Calculated properties

Formula & Space group & Theory & Maximum ρλ over the transport axes [×10⁻¹⁶ Ω m²] \\
\hline
iridium boride Ir2B & #194 & r2SCAN meta-GGA & 8.76 \\
copper rhodium selenide Cu2RhSe4 & #10 & r2SCAN meta-GGA & 30.0 \\
palladium iridium telluride PdIrTe3 & #36 & r2SCAN meta-GGA & 23.3 \\
intermetallic Y2ScZn & #44 & r2SCAN meta-GGA & 38.0 \\